DFT results

| Crystal | Method | Remark | Reaction energy relative to isolated adsorbed species, without coadsorbate interactions [eV] |
|---|---|---|---|
| surface reaction CHCHC(CHC)CHC(ads) + O(ads) → CCHC(CHC)CHC(ads) + OH(ads) on Co(0001) | r2SCAN+rVV10//rev-vdW-DF2 | not checked against measurements; its magnetic state may differ from rev-vdW-DF2's | 0.32 |
| reaction Mo(CH3C(CH2)(CH3)N)((CH3)3CN)* → Mo((CH3)3CN)* + CH3C(CH2)(CH3)N* on Si-terminated hexagonal MoSi2(10-11) | r2SCAN+rVV10//rev-vdW-DF2 | this method puts whole depositions too far uphill | -0.09 |